Computed values

According to PET-OMat-S (machine-learned potential), a sheet of SbAs3N4 has a mixing enthalpy ΔH_mix with respect to AsN and SbN in the same 2D structure of 6.862 meV/atom.